Simulation summary

Hf3S3SeTe2 [P31m] by optB88-vdW => elastic constant C33 37.37 GPa, elastic constant C44 9.96 GPa, Poisson's ratio (Hill average) 0.233
V4ZnSnC2 [P-6m2] by DFT (PBEsol) => elastic constant C33 282.3 GPa, elastic constant C44 105.9 GPa, Poisson's ratio (Hill average) 0.242, longitudinal speed of sound in a polycrystal 6.706 km/s, transverse speed of sound in a polycrystal 3.910 km/s, elastic Debye temperature 558.4 K
NbPd4 [I4/m] by HSE06 hybrid DFT => elastic constant C33 262.8 GPa, elastic constant C44 102.5 GPa, Poisson's ratio (Hill average) 0.347, longitudinal speed of sound in a polycrystal 5.082 km/s, transverse speed of sound in a polycrystal 2.457 km/s, elastic Debye temperature 332.3 K
Ru4CoAl5 [P4/mmm] by DFT (PBEsol) => elastic constant C33 340.4 GPa, elastic constant C44 132.7 GPa, Poisson's ratio (Hill average) 0.274, longitudinal speed of sound in a polycrystal 6.870 km/s, transverse speed of sound in a polycrystal 3.836 km/s, elastic Debye temperature 543.0 K
CoAuSn4 [P4/mmm] by HSE06 hybrid DFT => elastic constant C33 120.9 GPa, elastic constant C44 16.14 GPa, Poisson's ratio (Hill average) 0.378, longitudinal speed of sound in a polycrystal 3.566 km/s, transverse speed of sound in a polycrystal 1.581 km/s, elastic Debye temperature 189.7 K
SrAlN [P4/nmm] by DFT (PBEsol) => elastic constant C33 185.7 GPa, elastic constant C44 38.76 GPa, Poisson's ratio (Hill average) 0.256, longitudinal speed of sound in a polycrystal 5.717 km/s, transverse speed of sound in a polycrystal 3.276 km/s, elastic Debye temperature 411.6 K
CoPdGe4 [R-3m] by HSE06 hybrid DFT => elastic constant C33 160.3 GPa, elastic constant C44 46.30 GPa, Poisson's ratio (Hill average) 0.347, longitudinal speed of sound in a polycrystal 4.746 km/s, transverse speed of sound in a polycrystal 2.295 km/s, elastic Debye temperature 303.8 K
Zr2N2S [P-3m1] by DFT (PBEsol) => elastic constant C33 260.2 GPa, elastic constant C44 100.9 GPa, Poisson's ratio (Hill average) 0.287, longitudinal speed of sound in a polycrystal 7.066 km/s, transverse speed of sound in a polycrystal 3.859 km/s, elastic Debye temperature 528.4 K
BaPt3 [R-3m] by DFT (PBEsol) => elastic constant C33 130.0 GPa, elastic constant C44 4.12 GPa, Drude plasma energy (mean over directions) 5.315 eV, Drude plasma energy (in the basal plane) 6.420 eV, Drude plasma energy (along c) 1.517 eV, resistivity times mean free path, ρλ (mean over directions) 12.62 10⁻¹⁶ Ω m²
Cu2HgSiS4 [I-42m] by DFT (PBEsol) => elastic constant C33 105.4 GPa, elastic constant C44 39.68 GPa, Poisson's ratio (Hill average) 0.340, longitudinal speed of sound in a polycrystal 4.845 km/s, transverse speed of sound in a polycrystal 2.384 km/s, elastic Debye temperature 299.9 K
MoRu3Al2 [P4/mmm] by DFT (PBEsol) => elastic constant C33 353.2 GPa, elastic constant C44 135.8 GPa, Poisson's ratio (Hill average) 0.304, longitudinal speed of sound in a polycrystal 6.499 km/s, transverse speed of sound in a polycrystal 3.451 km/s, elastic Debye temperature 481.1 K
Ga4C3 [R-3m] by DFT (PBEsol) => elastic constant C33 260.5 GPa, elastic constant C44 90.03 GPa, Poisson's ratio (Hill average) 0.219, longitudinal speed of sound in a polycrystal 6.825 km/s, transverse speed of sound in a polycrystal 4.096 km/s, elastic Debye temperature 585.1 K
In2SnSTe2 [P3m1] by DFT (PBEsol) => elastic constant C33 50.66 GPa, elastic constant C44 14.73 GPa, Poisson's ratio (Hill average) 0.369, longitudinal speed of sound in a polycrystal 3.023 km/s, transverse speed of sound in a polycrystal 1.379 km/s, elastic Debye temperature 153.7 K
Hf2TiSe3Te3 [P3m1] by HSE06+D3(BJ) => elastic constant C33 63.19 GPa, elastic constant C44 23.04 GPa, Poisson's ratio (Hill average) 0.185
Zr3PdPtNiAl3 [P-6] by DFT (PBEsol) => elastic constant C33 193.8 GPa, elastic constant C44 95.55 GPa, Poisson's ratio (Hill average) 0.303, longitudinal speed of sound in a polycrystal 5.627 km/s, transverse speed of sound in a polycrystal 2.990 km/s, elastic Debye temperature 388.6 K
SrZn2GaGe [I4mm] by DFT (PBEsol) => elastic constant C33 120.5 GPa, elastic constant C44 51.91 GPa, Drude plasma energy (mean over directions) 4.863 eV, Drude plasma energy (in the basal plane) 5.335 eV, Drude plasma energy (along c) 3.745 eV, resistivity times mean free path, ρλ (mean over directions) 18.23 10⁻¹⁶ Ω m²
Zr2RuZn [P4/mmm] by DFT (PBEsol) => elastic constant C33 180.2 GPa, elastic constant C44 56.72 GPa, Poisson's ratio (Hill average) 0.334, longitudinal speed of sound in a polycrystal 5.180 km/s, transverse speed of sound in a polycrystal 2.585 km/s, elastic Debye temperature 333.2 K
Sc4RuAg3 [P4/mmm] by DFT (PBEsol) => elastic constant C33 119.1 GPa, elastic constant C44 47.82 GPa, Poisson's ratio (Hill average) 0.343, longitudinal speed of sound in a polycrystal 4.716 km/s, transverse speed of sound in a polycrystal 2.308 km/s, elastic Debye temperature 292.2 K
Mg2Y3Sn [P-3m1] by DFT (PBEsol) => elastic constant C33 121.4 GPa, elastic constant C44 25.32 GPa, Drude plasma energy (mean over directions) 2.489 eV, Drude plasma energy (in the basal plane) 2.185 eV, Drude plasma energy (along c) 3.006 eV, resistivity times mean free path, ρλ (mean over directions) 25.95 10⁻¹⁶ Ω m²
Zr2GaSb3 [P-4m2] by DFT (PBEsol) => elastic constant C33 197.9 GPa, elastic constant C44 66.39 GPa, Poisson's ratio (Hill average) 0.216, longitudinal speed of sound in a polycrystal 5.015 km/s, transverse speed of sound in a polycrystal 3.017 km/s, elastic Debye temperature 355.2 K
Cs2Rb2OAt2 [I4/mmm] by DFT (PBEsol) => elastic constant C33 19.75 GPa, elastic constant C44 1.13 GPa, Poisson's ratio (Hill average) 0.335
Ba2SeH2 [I4/mmm] by HISS => elastic constant C33 65.82 GPa, elastic constant C44 13.97 GPa, Poisson's ratio (Hill average) 0.285, longitudinal speed of sound in a polycrystal 3.579 km/s, transverse speed of sound in a polycrystal 1.962 km/s, elastic Debye temperature 225.6 K
Zr4GaGeC2 [P-6m2] by DFT (PBEsol) => elastic constant C33 250.6 GPa, elastic constant C44 101.0 GPa, Poisson's ratio (Hill average) 0.231, longitudinal speed of sound in a polycrystal 6.374 km/s, transverse speed of sound in a polycrystal 3.768 km/s, elastic Debye temperature 489.6 K
Co2PtPdSi2 [P4mm] by HSE06 hybrid DFT => elastic constant C33 386.1 GPa, elastic constant C44 74.21 GPa, Poisson's ratio (Hill average) 0.339, longitudinal speed of sound in a polycrystal 5.631 km/s, transverse speed of sound in a polycrystal 2.777 km/s, elastic Debye temperature 401.4 K